DFT results

La2 O1 Se2(100) surface [Cmc2_1] (6.2 Å thick layer) was studied in HSE06 hybrid DFT, where its computed smallest direct gap equals 2.518 eV. Hf2 Si2 Ta1(100) surface [P4/mbm] (16.9 Å thick layer) was studied in HSE06 hybrid DFT, where its computed band gap equals 0.00 eV.